EAM (force field) gives CoPdNi₃ (space group Imm2, no. 44) a volume per atom of 11.9 Å3/atom.
DFT (PBEsol) predicts that YFeO3 (space group R-3c) has a density of electronic states g(E) within roughly 0.2 eV on either side of the Fermi level of 0.678 states/eV per atom, a spin polarisation in the vicinity of the Fermi level of -66.80 % and a largest single-site spin moment (m_max) of 2.399 μB.
DFT-LDA gives BaAu₂Bi₂ (space group P2₁/m, no. 11) a density of electronic states g(E) within roughly 0.2 eV on either side of the Fermi level of 0.335 states/eV per atom.
HSE06 hybrid DFT gives Li₃LuBi₂ (space group P3̄m1, no. 164) (remark: doubtful: it includes the strain energy of another functional's geometry) a formation enthalpy of -0.75 eV atom⁻¹.
r²SCAN+D3(BJ) gives W₂V₂STe₇ (space group P3m1, no. 156) a net magnetization of 0.17 μB/atom.
DFT (PBEsol) predicts that BeP₂ (space group P2₁/c, no. 14) (+0.5% equibiaxial strain in (010)) has a volume per atom of 16.1 Å3/atom.
AM05 gives Ru₂AgCu₃ (space group Amm2, no. 38) a formation enthalpy of 0.49 eV atom⁻¹.
r2SCAN meta-GGA predicts that RhPd (space group I4₁/amd, no. 141) (+2% strain applied along the [001] axis) has a density of electronic states g(E) within roughly 0.2 eV on either side of the Fermi level of 1.685 states/eV per atom, a mean Fermi velocity ⟨vF⟩ of 3.062 10⁵ m/s, an elastic strain energy of 3.568 meV atom⁻¹ and an axial stress under uniaxial loading (tensile positive) of 3.932 GPa.